Simulation summary

According to HSE06 hybrid DFT, TiTaNb2Mo4 (#166) has a density of electronic states g(E) within roughly 0.2 eV on either side of the Fermi level of 0.797 states/eV per atom. According to DFT (PBEsol), BaSnZr2O6 (#44) has a volume per atom of 14.5 Å³ per atom. At the r2SCAN meta-GGA level, Mo3WO12 (#8) (biaxial ε∥ = -1.2%, (001) plane) shows a maximum distance from Mo to its first-shell neighbors of 1.802 Å and a strain perpendicular to the (001) plane of 1.840 %. At the BLYP level, TiAuZnAl (#47) shows a density of electronic states g(E) within roughly 0.2 eV on either side of the Fermi level of 0.654 states/eV per atom and a Fermi-surface average of vF of 3.941 10⁵ m/s. At the PET-OMAD-S (machine-learned potential) level, PbSe2 (I4/mcm) (+1.5% uniaxial strain along [100], other dimensions held) shows an E(ε) − E(0) of 1.296 meV per atom and an axial stress under uniaxial loading (tensile positive) of 1.017 GPa. At the MACE-MPA-0 (machine-learned potential) level, SnVAsO6 (P312) (remark: not the ground state) shows a volume per atom of 11.1 Å³ per atom. At the HSE12s level, LaSn2Sb (P4/mmm) (remark: doubtful) shows a Fermi-surface average of vF of 7.372 10⁵ m/s. At the mBJ level, AlPS3Se (P1) shows a theoretical band gap of 2.78 eV. According to r2SCAN meta-GGA, Nb2CrCu (#225) has a ν_VRH of 0.402, a longitudinal sound velocity vl (polycrystalline) of 5.510 km s⁻¹, a S-wave velocity of the polycrystalline material of 2.234 km s⁻¹ and a θD from elastic constants of 306.1 K. According to r2SCAN+D3(BJ), Hg3As2I2 (P-1) (on the lattice of Hg3Sb2I2) (remark: without LO-TO splitting) has a top zone-centre optical mode of 217 cm-1. According to rSCAN, RuPt2 (#139) has a theoretical band gap of 0.00 eV. At the MACE-MPA-0 (machine-learned potential) level, CdHg3Zn2Se6 (P1) shows a volume per atom of 28.2 Å³ per atom.